Computed values

TM gives Cu2CdSiSSe3 (space group Cm) (-0.8% uniaxial strain along [100]) an axial stress under uniaxial loading (tensile positive) of -0.544 GPa.